{"formula": "Sr₂TaN₃", "sg": "C2/c, no. 15", "case": "As atom occupying a N lattice site (As_N) (site 1 of 4), 1-in-12 replacement", "xc": "mTASK", "computed widest gap in the density of states around EF [eV]": 3.122, "computed electronic gap between occupied and empty levels [eV]": 3.122}
{"formula": "LiCaUF₈", "sg": "I4̄, no. 82", "case": "neutral He at an interstitial site (Heᵢ), periodic cell with 33 atoms", "xc": "hybrid DFT (HSE06)", "remark": "doubtful", "computed widest gap in the density of states around EF [eV]": 3.439}
{"formula": "K₂ThSnSe₄", "sg": "P2/m, no. 10", "xc": "DFT (r2SCAN)", "computed widest gap in the density of states around EF [eV]": 1.526, "computed electronic gap between occupied and empty levels [eV]": 1.526}
{"formula": "CsRbHOCl", "sg": "Cm, no. 8", "case": "neutral O self-interstitial (Oᵢ), periodic cell with 30 atoms", "xc": "hybrid DFT (HSE06)", "computed widest gap in the density of states around EF [eV]": 4.233, "computed electronic gap between occupied and empty levels [eV]": 4.233}